DFT results

Ca2IrGa2 (C2/m); r2SCAN meta-GGA; bulk modulus 58 GPa
rhombohedral cobalt zirconium hexafluoride; r2SCAN+U; mean spins with what they induce (Co) 3 μB
AgSbS (Pnma); r2SCAN+rVV10; electrons per atom (filled shells, S 3p) 4.8; band centre from the valence band top (filled shells, S 3p) -3.80 eV
La8IrSe4S3 (R-3m); r2SCAN+rVV10; colour CIELAB (L*) 51; colour CIELAB (a*) 10; colour CIELAB (b*) -9; colour CIELAB (C*) 14
PrOs2B2 (Fddd); r2SCAN meta-GGA; formation energy -0.49 eV/atom
Nb2VSe4 (C2/m); r2SCAN meta-GGA; shear modulus 55.9 GPa; Young's modulus 138 GPa; Poisson ratio 0.23; density 6.59 g/cm³; hydrostatic bulk modulus 84.8 GPa; universal anisotropy index 0.26
HfTi3Zn2 (P4/mmm); r2SCAN meta-GGA; net magnetic moment 0.07 μB/atom
Hf2Nb2Ru (I4/mmm); r2SCAN meta-GGA; shear modulus 62.9 GPa; Young's modulus 167 GPa; Poisson ratio 0.33; density 11.7 g/cm³; hydrostatic bulk modulus 163 GPa; universal anisotropy index 0.27
Rh4Si3As (Pm); r2SCAN meta-GGA; permittivity at 633 nm (ε1) 18; permittivity at 633 nm (ε2) 16
CrNi6Rh2 (C2/m); r2SCAN meta-GGA; mean Bader charge (Cr) 0.92 e; mean Bader charge (Ni) 0.00 e; mean Bader charge (Rh) -0.47 e
SrCe2PN5 (I4/mcm); r2SCAN meta-GGA; distance to the next valence band 0.16 eV
Cs2Tl3Sb (C2/c); r2SCAN meta-GGA; electrons per atom (filled shells, Cs 5p) 5.9; band centre from the Fermi level (filled shells, Cs 5p) -10.01 eV; electrons per atom (filled shells, Tl 6s) 1.6; band centre from the Fermi level (filled shells, Tl 6s) -5.69 eV; electrons per atom (filled shells, Tl 6p) 1.7; electrons per atom (filled shells, Sb 5s) 1.7
Pd3PtCu6 (P21/m); r2SCAN meta-GGA; volume 12.9 Å³/atom
Mg6Pd5Pt (Cmmm); r2SCAN meta-GGA; width of hyperbolic range 0.00 eV; mean interband ε2 from 800 to 2500 nm 20
Ca2Au3Ge (Pmm2); r2SCAN meta-GGA; nearest neighbours (Au–Ge) 2.53 Å; nearest neighbours (Au–Au) 2.76 Å; nearest neighbours (Ca–Au) 3.12 Å
Li2NiNpO6 (P1); HSE06 hybrid DFT; sizes of the largest moments within atomic spheres (Ni) 0.95 μB
PdCuAu (Cmcm); r2SCAN meta-GGA; interband ε2 (3 eV) 9.8; interband ε2 (5 eV) 5.1
FrCuAu2S2 (C2/m); r2SCAN+rVV10; nearest neighbours (Cu–S) 2.15 Å; nearest neighbours (Au–S) 2.34 Å; nearest neighbours (Fr–S) 3.58 Å
MgHf2Ru5B2 (P4/mbm); r2SCAN meta-GGA; electrons per atom (filled shells, Hf 5d) 2.8; band centre from the Fermi level (filled shells, Hf 5d) -2.55 eV; electrons per atom (filled shells, Ru 4d) 7.4; band centre from the Fermi level (filled shells, Ru 4d) -2.36 eV; electrons per atom (filled shells, B 2p) 2.4; band centre from the Fermi level (filled shells, B 2p) -3.99 eV
ScHfCo4 (F-43m); r2SCAN meta-GGA; calculated band gap 0.00 eV
ZrTiCSe (P-3m1); r2SCAN meta-GGA; states at the Fermi level 0.19 per eV per atom
Sc2Zr3N4 (P-3m1); HSE06 hybrid DFT; calculated band gap 0.00 eV
Cs3SrCd2F9 (P-3m1); r2SCAN meta-GGA; formation energy -3.05 eV/atom
Sc4RuZnGa2 (R-3m); r2SCAN meta-GGA; permittivity at 633 nm (ε1) 5.2; permittivity at 633 nm (ε2) 16